formula; symmetry; theory; result
Ca3Zr2O7; Cmcm, #63; Meep, on r²SCAN with the gap of HSE06; metalens zone efficiency at 365 nm 56.3 %
Ru2Al3; I4/mmm, #139; DFT (r2SCAN); "ρ_calc 6.95 g/cc; energy relative to competing phases -20 meV/atom; cohesive energy Ec 5.44 eV per atom; D(EF) 0.23 per eV per atom"